Simulation summary

* protolysis of Zr(N(CH3)2)4 by HCl in the gas phase, giving Zr(N(CH3)2)3Cl and HN(CH3)2: ωB97X-D3(BJ) Zr-Cl distance (new bond, first product) 2.42 Å, MBO of the newly formed Zr–Cl bond in product 1 0.97, first product's Hirshfeld charge on zirconium 0.62 e, length of the newly formed H–N bond in the second product 1.01 Å, MBO(H–N) for the new bond in the second product 0.98